Calculated properties

Within r2SCAN+rVV10, the reaction Ge-S + H2 → Ge-H + H-S of one molecule with one Ge-S bond in a-GeS2 (at one 2.25 Å bond picked for a low transition state, with the attacked Ge bonded to 4 S, and the leaving S to 2 Ge at an angle of 104° to the bond, at the transition state) (remark: a learned potential made the glass; other bonds change too; the highest of 2 saddles; a higher saddle may lie on the way) is found to have an internuclear distance r between the attacked germanium and the leaving sulfur of 3.68 angstrom, a Ge–H distance (attacked atom to the molecule's attacking atom) of 2.07 angstrom, a distance d(H–H) between the molecule's attacking atom and the atom being transferred of 0.79 angstrom and a distance between the leaving-group sulfur and the transferring hydrogen of 2.20 angstrom.